DD-PBE0 on HSE06 geometries run on diamond cubic Si (space group Fd-3m), interstitial Mo, charge +1, spin 1/2, about C3v symmetry, nucleus: Si with 4 Si at 2.35 to 2.46 Å and 1 Mo at 2.72 Å, 2.72 Å from the atom with the most spin, mean of 3 alike (remark: sensitive to the k-mesh; the isotropic part lacks core polarization) finished: ²⁹Si isotropic hyperfine coupling constant = -6.20 MHz, ²⁹Si dipolar hyperfine coupling T (A∥ = a_iso + 2T) = -8.42 MHz